## Ti4Ir3 (space group R-3)
DFT-PBEsol results
remark: without LO-TO splitting
top zone-centre optical mode: 294 1/cm

## CI4 (space group I-42m), -0.8% uniaxial strain along [110]
DFT (LDA) results
atomic volume: 32.5 Å^3/atom

## WAlCu (space group I4mm)
DFT-PBEsol results
calculated band-gap energy: 0.00 eV

## Pb₂CdS₂Se (space group Imm2, no. 44), +0.75% shear strain between [001] and [100]
DFT-r2SCAN results
calculated band-gap energy: 0.79 eV